formula & symmetry & case & functional & remark & result \\
\hline
alpha-quartz SiO$_{2}$ & - & complex formed by a silicon vacancy and a zirconium substitutional on silicon (V$_{Si}$–Zr$_{Si}$), total magnetization (μB): 0 for q = -2, 1 for q = -3, metastable minimum for q = -2 & HISS & it has rearranged away from the named sites; the same atoms are lower as another defect; a lower electronic state was found; one charge is never the lowest (negative U); an unsure charge correction; such values missed their lab check & energy released on relaxing charge state -2 from the equilibrium geometry of charge state -3 to its own 3.70 eV; energy released on relaxing charge state -3 from the equilibrium geometry of charge state -2 to its own 4.92 eV \\
C & Fd-3m & Nb on C's site, net spin 0 μB at charge +1 and 1 μB at charge 0 & HSE06 & such values missed their lab check & energy released on relaxing charge state +1 from the equilibrium geometry of charge state 0 to its own 0.59 eV; mean number of phonons emitted (Huang–Rhys factor) on relaxing in charge state +1 from the charge 0 geometry 16; 1D effective phonon energy ħΩ, charge +1, +1/0 CCD 37 meV; energy released on relaxing charge state 0 from the equilibrium geometry of charge state +1 to its own 0.77 eV; mean number of phonons emitted (Huang–Rhys factor) on relaxing in charge state 0 from the charge +1 geometry 30; 1D effective phonon energy ħΩ, charge 0, +1/0 CCD 25 meV \\
ferroelectric orthorhombic HfO$_{2}$ & - & scandium substitutional on hafnium (Sc$_{Hf}$), total spin moment of 1 μB in the 0 charge state and 0 μB in the -1 charge state & HISS & the same atoms are lower as another defect; such values missed their lab check & energy released on relaxing charge state 0 from the equilibrium geometry of charge state -1 to its own 1.36 eV; mean number of phonons emitted (Huang–Rhys factor) on relaxing in charge state 0 from the charge -1 geometry 39; 1D effective phonon energy ħΩ, charge 0, 0/-1 CCD 30 meV; energy released on relaxing charge state -1 from the equilibrium geometry of charge state 0 to its own 1.44 eV; mean number of phonons emitted (Huang–Rhys factor) on relaxing in charge state -1 from the charge 0 geometry 39; 1D effective phonon energy ħΩ, charge -1, 0/-1 CCD 32 meV \\
wurtzite AlN & P63mc & Zn on Al's site next to interstitial H, net spin 0 μB at charge 0 and 1 μB at charge -1, in a metastable form at charge 0 & DD-r2SCAN & one charge is never the lowest (negative U); from an extrapolated curve; such values missed their lab check & energy released on relaxing charge state -1 from the equilibrium geometry of charge state 0 to its own 3.88 eV \\
zinc-blende GaP & F-43m & Ta on Ga's site, net spin 2 μB at charge 0 and 1 μB at charge -1 & HSE06 & the spin is unsure; such values missed their lab check & energy released on relaxing charge state 0 from the equilibrium geometry of charge state -1 to its own 0.08 eV; mean number of phonons emitted (Huang–Rhys factor) on relaxing in charge state 0 from the charge -1 geometry 3.0; 1D effective phonon energy ħΩ, charge 0, 0/-1 CCD 23 meV; energy released on relaxing charge state -1 from the equilibrium geometry of charge state 0 to its own 0.08 eV; mean number of phonons emitted (Huang–Rhys factor) on relaxing in charge state -1 from the charge 0 geometry 2.9; 1D effective phonon energy ħΩ, charge -1, 0/-1 CCD 23 meV \\
rutile TiO$_{2}$ & P4$_{2}$/mnm, #136 & technetium substitutional on titanium (Tc$_{Ti}$), total spin moment of 0 μB in the +3 charge state and 1 μB in the +2 charge state & HSE06 & depends on the cell's size; such values missed their lab check & energy released on relaxing charge state +3 from the equilibrium geometry of charge state +2 to its own 0.90 eV; mean number of phonons emitted (Huang–Rhys factor) on relaxing in charge state +3 from the charge +2 geometry 15; 1D effective phonon energy ħΩ, charge +3, +3/+2 CCD 52 meV; energy released on relaxing charge state +2 from the equilibrium geometry of charge state +3 to its own 0.92 eV; mean number of phonons emitted (Huang–Rhys factor) on relaxing in charge state +2 from the charge +3 geometry 16; 1D effective phonon energy ħΩ, charge +2, +3/+2 CCD 51 meV \\
α-Al2O3 & R-3c & C on O's site next to interstitial H, net spin 0 μB at charge +3 and 1 μB at charge +2, in a metastable form at charge +2 & HISS & it has rearranged away from the named sites; one charge is never the lowest (negative U); such values missed their lab check & energy released on relaxing charge state +3 from the equilibrium geometry of charge state +2 to its own 3.37 eV; energy released on relaxing charge state +2 from the equilibrium geometry of charge state +3 to its own 4.40 eV \\
Si2N2O & Cmc21 & Cu on Si's site, net spin 1 μB at charge -2 and 0 μB at charge -3 & r2SCAN & such values missed their lab check & energy released on relaxing charge state -2 from the equilibrium geometry of charge state -3 to its own 0.94 eV; mean number of phonons emitted (Huang–Rhys factor) on relaxing in charge state -2 from the charge -3 geometry 25; 1D effective phonon energy ħΩ, charge -2, -2/-3 CCD 30 meV; energy released on relaxing charge state -3 from the equilibrium geometry of charge state -2 to its own 0.69 eV; mean number of phonons emitted (Huang–Rhys factor) on relaxing in charge state -3 from the charge -2 geometry 21; 1D effective phonon energy ħΩ, charge -3, -2/-3 CCD 24 meV \\